Formula; Space group; System; Method; Result
Bi₃Se₄; R-3m; +1.6% strain along [11-20], no Poisson relaxation; PBE+D3(BJ); "mean nearest-neighbour distance 2.907 Å; shortest Bi–neighbor distance in the first coordination shell 2.858 Å; maximum first-shell bond length around bismuth 3.163 Å"
ZnNi₄Zr; F-43m; +1.6% strain along [001], no Poisson relaxation; DFT (PBEsol); "mean nearest-neighbour distance 2.487 Å; shortest Zr–neighbor distance in the first coordination shell 2.777 Å; maximum first-shell bond length around zirconium 2.908 Å"